Simulation summary

Formula; System; Method; Remark; Result
F-Si(100) surface (2×1, 1 F on each dimer atom); "etch step (*Si)2(*SiF)SiF + HF(g) → (*Si)(*SiF)SiF2 + *SiH (HF breaking the Si-Si back bond; doped with P; P in place of a subsurface Si, two bonds from the site), 1.18 nm² surface cell"; r²SCAN+rVV10; "not checked against measurements; a state is metallic, and so sensitive to the k-mesh"; "adsorption energy E_ads before reaction (negative = exothermic) -0.46 eV; energy of reaction from isolated reactants to product at the most favorable site sampled -0.82 eV"
low-cristobalite SiO2(101) with 4.9 single silanol groups per square nanometre; "reaction O-Hf(C5H5)(NMe2)2* + H2O2 → O-Hf(C5H5)(NMe2)(OOH)* + HNMe2 (co-reactant's ligand exchange; following O-H* + HfCp(NMe2)3 → O-Hf(C5H5)(NMe2)2* + HNMe2; the grafted Hf is bonded to one O of the surface), 1.63 nm² surface cell"; r²SCAN+rVV10; not checked against measurements; "E_ads before reaction (negative = bound) -0.81 eV; net reaction energy including product desorption, from separated reactants to separated products -0.59 eV; energy change from the separated reactants to the separated products, at the energetically preferred site found -0.96 eV; reaction energy excluding product desorption (separated reactants to adsorbed products) -1.28 eV; product desorption energy 0.70 eV"